COH on the (211) surface of iridium
functional: rev-vdW-DF2
net Bader charge of the adsorbate: -0.13 e
adsorbate-induced work function change, one adsorbate per 1.09 nm²: -0.38 eV
highest harmonic vibrational frequency of the adsorbate: 3519 1/cm

asymmetric Σ27 35.4° (1 4̄ 1)/(1̄1 4̄ 5) GB in CsCl-type RuAl with Al on Ru sites, lowest arrangement found, 3.53 antisite atoms per nm²
functional: r2SCAN meta-GGA
remark: not checked against measurements
mean energy change per antisite atom on segregation from a substitutional site in bulk RuAl (negative if bound): -0.97 eV

alpha-TeO₂, Na(Te)
functional: HSE06 hybrid DFT
Na–O nearest-neighbour bond length for charge +1: 2.25 Å
displacement of Na from the lattice site in charge state +1: 0.30 Å
Na–O nearest-neighbour bond length for charge -1: 2.24 Å
displacement of Na from the lattice site in charge state -1: 0.21 Å
Na–O nearest-neighbour bond length for charge -3: 2.24 Å
displacement of Na from the lattice site in charge state -3: 0.23 Å

methylated a-SiO₂ slab modeling SiOCH, bearing 2.8 Si-CH₃ groups and 1.4 OH groups per nm², bis(ethylcyclopentadienyl)ruthenium adsorbed on a full inhibitor layer of bis(dimethylamino)dimethylsilane (bound by SiMe2(NMe2)2 + H* → SiC4H12N* + C2H7N; 0.7 per nm²), 1.45 nm² cell
functional: rev-vdW-DF2//r2SCAN+rVV10
remark: not checked against measurements; one patch of a glass that a learned potential made; the slab may have a lower form
adsorption energy for molecular (undissociated) adsorption, negative if favorable: -0.70 eV

bilayer of WSSe (S-W-Se from the bottom) on WSSe (Se-W-S from the bottom) sliding from AbA BcB to AbA CaC stacking, sites lettered from the bottom, anions in capitals
functional: r2SCAN+rVV10
remark: this method missed its lab check
shear domain-wall width w from the Frenkel-Kontorova (FK) model: 4.32 nm

sinoite (Si₂N₂O), O(N)–V(Si), charge -2, spin 1/2, about C1 symmetry, nucleus: Si with 2 O at 1.65 to 1.67 Å and 2 N at 1.66 to 1.75 Å, part of the defect, 1.66 Å from the atom with the most spin
functional: PBEsol on HSE06 geometries
Voronoi spin population of the atom: 0.011 electrons

amorphous gallium zinc oxide with an atomic Ga:Zn ratio of 1:5, O vacancy (charge +1; the missing O was bonded to 2 Ga and 1 Zn; nearest metals Ga at 1.4 Å, Ga at 1.7 Å, Zn at 2.6 Å, Zn at 3.1 Å and Zn at 3.2 Å)
functional: HSE06 on r2SCAN geometries
remark: not checked against measurements; a learned potential made the glass; the structure isn't a minimum in HSE06; this form is never the stable one in HSE06
standard deviation of the full EPR spectrum due to In, Ga and H hyperfine splittings: 42.6 mT
second-moment width √M2 of the full In, Ga and H ESR hyperfine envelope omitting the nucleus with the largest share of M2: 26.5 mT
participation ratio P of the spin distribution (~150-atom cell, whole cell = 1): 0.053

gaseous RuBr2(CO)3, name: dibromotricarbonylruthenium
functional: ωB97M-V//ωB97X-D3(BJ)
proportion of Ru 4d character in the extra electron's orbital in the optimised anion structure: 45 %
proportion of C 2p character in the extra electron's orbital in the optimised anion structure: 15 %
proportion of C 2s character in the extra electron's orbital in the optimised anion structure: 14 %
proportion of Br 4p character in the extra electron's orbital in the optimised anion structure: 13 %
proportion of O 2p character in the extra electron's orbital in the optimised anion structure: 6 %
contribution from outside the free atoms' occupied shells to the extra electron's orbital in the optimised anion: 6 %

gaseous Zn(OH)(dmap), name: (1-dimethylamino-2-propoxo)(hydroxo)zinc
functional: ωB97M-V//ωB97X-D3(BJ)
cation energy change on optimisation from the neutral molecule's geometry (cation isomerises): -0.82 eV

freestanding (011)-oriented ZrO₂ thin film 8 cation layers thick, cut from the ferroelectric orthorhombic Pca2_1 phase, polar axis c, 1×2 cell, with 1 × (F⁻ added on the positive face and O replaced by F on the negative face) per 76 Å² cell
functional: r2SCAN+rVV10
remark: not checked against measurements; it may have no barrier to the lower form; only metastable
avg. cation Bader charge, cation layer no. 7 from positive polar face: 2.67 e
avg. cation Bader charge, cation layer no. 8 from positive polar face: 2.63 e

gas-phase reaction InCl2(NEt2) → InHCl2 + EtN=CHMe
functional: CCSD(T)//PBE0-D3(BJ)
remark: not checked against measurements
ΔH(298 K) of reaction: 80.4 kJ/mol

amorphous 1:1:4 indium-gallium-zinc oxide, Ga atom (bonded to 4 O at 1.82 to 1.92 Å), defect-free, quenched sample 3
functional: r2SCAN with semicore states
remark: such values missed their lab check; a learned potential made the glass
NQCC C_Q for Ga-71: -18.2 MHz

splitting of adsorbed SiCl₃CH₃ into adsorbed SiCl₂CH₃ and one chlorine adatom on the silicon-terminated (210) face of TiSi (axis lengths b < c < a)
functional: harmonic transition-state theory on rev-vdW-DF2
remark: this method missed its lab check on barriers
lg(k_fwd/s⁻¹) at 200 °C: 8.8
lg(k_fwd/s⁻¹) at 300 °C: 9.4
lg(k_fwd/s⁻¹) at 400 °C: 9.8
lg(k_rev/s⁻¹) at 300 °C, site-normalised, unit coverages: -3.0
log10 of the reaction probability per gas-surface collision at 300 °C: -1.8

Pca2₁ Hf₀.₅Zr₀.₅O₂ with 6.25% Ge on the cation sites, (001) film at -1% biaxial strain, one quasi-random Hf15Zr15Ge2O64 cell, lowest unconstrained path found for polarization reversal in 32 formula units
functional: r2SCAN meta-GGA
remark: not checked against measurements
energy barrier to polarisation reversal, ΔEb: 18.7 meV per formula unit

non-crystalline Si₃N₄ with 4.3 surface NH₂ and 4.3 surface NH per square nanometer, reaction [C4H7O2]* + Ru(EtCp)2 → EtCp* + [C4H7O2]Ru(EtCp) (Ru(EtCp)2 = bis(ethylcyclopentadienyl)ruthenium) at a full inhibitor layer of butanoic acid (bound by nPrCOOH + NH2* → C4H7O2* + NH3; 4.3 per nm²), less one molecule per cell,, 1.16 nm² cell, gas at 10 Pa
functional: transition-state theory on ωB97M-V//r2SCAN+rVV10
remark: not checked against measurements; from a constrained structure, not a true saddle; its edge-sharing tetrahedra may be unusually reactive; one patch of a glass that a learned potential made; the final products' energy is unknown; the slab has a lower form; with estimated vibrations
log10 of the net turnover frequency in s⁻¹ at 150 °C, neglecting competing reactions: -55.5
log10 of the net turnover frequency in s⁻¹ at 250 °C, neglecting competing reactions: -45.2
log10 of the net turnover frequency in s⁻¹ at 350 °C, neglecting competing reactions: -38.1

TiSi₂(001) (Strukturbericht C54, clean surface), C atom (bonded to 2 H, C and Ga, and to Ti of the surface) of intact adsorbed GaEt3, coverage 0.64 per nm²
functional: RPBE ΔSCF on r2SCAN+rVV10 geometries
remark: its lab check passed, but had no case like this; the thin slab distorts; the surface is metastable, as it has a lower form; at best metastable, as a reacted form is lower
C 1s XPS peak position on a Fermi-referenced binding-energy scale calibrated with one measured line: 284.11 eV

hydrogen interstitial in low-density a-InGaZnO₄ with a density of 4.75 g cm⁻³
functional: HSE06 (relaxed in HSE06)
remark: a learned potential made the glass; not checked against measurements; the RPA puts such levels lower in energy
RMS deviation of the transition level E(+1/-1) from its site average (only the hydride considered at q = -1): 0.17 eV

aqueous acid attack by H₃O⁺ on cluster-modeled SiO₂ (Si(OSiH₃)(OH)₂-OSiH₃) with hydrolytic Si-O bond rupture, 3 further explicit waters, etchant at 1 mol/L, associative path
functional: ωB97M-V/C-PCM//B3LYP-D4
remark: this method missed its lab check; probably too high, as the hydronium must stay beside the bond
largest free energy barrier at 25 °C measured from the reactants or any preceding minimum: 90.9 kJ/mol
lg(k/s⁻¹) per bond from Eyring theory at 25 °C and c(etchant) = 1 mol/L: -3.1

WSi₂ (I4/mmm, #139)
functional: PBEsol on rescaled r2SCAN geometries
remark: not checked against measurements
bulk ballistic conductance per unit area along [001] at 300 K: 0.151 ×10¹⁵ S/m²

the product complex of the gas-phase ligand exchange MoF5 + Al(CH3)2Cl → MoClF4 + Al(CH3)2F, doublet
functional: ωB97X-V
Mo–F distance (bond broken in the reaction): 2.06 Å
Mo-F Mayer bond order (bond broken by the reaction): 0.43
Al–Cl distance (bond broken in the reaction): 4.86 Å
Al-Cl Mayer bond order (bond broken by the reaction): 0.00
Mo-Cl bond distance (bond that forms during the reaction): 2.22 Å
Mayer bond order of the Mo–Cl bond formed in the reaction: 1.20

the gas-phase ion-pair formation e⁻ + Mo(CO)3(PMe3) → Mo(CO)2(PMe3)⁻ + CO⁺ + e⁻
functional: PBE0-D3(BJ)//ωB97X-D3(BJ)
remark: not checked against measurements
reaction threshold energy from thermochemistry at 0 K: 15.18 eV

polar o-HfO₂ with 6.25% of the cations replaced by B and 1.56% of the O sites left vacant as compensation, stress-free, one quasi-random Hf30B2O63 cell, uniform polarization reversal through the tetragonal structure
functional: r2SCAN+rVV10
remark: the tetragonal structure is distorted
volume per cation site (TS): 33.37 Å3
theoretical band gap (at the transition state): 4.6 eV

Rh(CH₂CHCH₂)₃* → Rh(CH₂CHCH₂)₂* + CH₂CHCH₂* on NH-precovered Rh(111) (5.7 NH/nm²), 1.57 nm² cell
functional: harmonic transition-state theory on rev-vdW-DF2
remark: this method missed its lab check on clean surfaces' barriers; any barrier to entering the layer is left out; no saddle, and the path may rise further; may be too fast, as any rise to the separated fragments isn't counted
log10 of the reactive sticking coefficient at 300 °C, neglecting site blocking by the layer: -5.2

ZrSi₂ (Cmcm, #63), [101̄](010) slip, between atomic planes 1.54 Å apart, axes c < a < b
functional: PBEsol on r2SCAN geometries
remark: not checked against measurements
γ_usf with in-plane atomic positions held fixed and relaxation along the plane normal: 1715 mJ/m²